First-principles data

| Compound | Case | Theory | Remark | Mo 3d core-level shift relative to the same atom in the defect-free structure [eV] | Initial-state contribution to the Mo 3d core-level shift relative to the same atom without the defect [eV] | Final-state component of the Mo 3d CLS vs. the same atom in the defect-free cell [eV] |
|---|---|---|---|---|---|---|
| Mo(110)–monoclinic HfO2(010)–Mo(110) junction with O added at an areal density of 5.6 nm⁻² | Mo atom (bonded to 1 N at 1.90 Å and 10 Mo at 2.59 to 3.36 Å; bonded to the added N; in the electrode's outer plane) at N on O's site (1.7 Å into the monoclinic HfO2(010) from the electrode's outer plane) in a stack | PBEsol ΔSCF on r²SCAN geometries | atoms' shifts narrowly missed their lab check; one small model of the interface | 0.06 | -0.03 | 0.09 |